compound	space group	method	result
Zr3MoN5	C2/m	r²SCAN	V/N 11.7 Å^3/atom
ordered Ge0.5Si0.5	Pmma	AFQMC on cohesion (with the RPA's size correction)	cohesive energy from auxiliary-field quantum Monte Carlo 4.40 eV/atom; proportion of the cohesion energy arising from correlation effects 41 %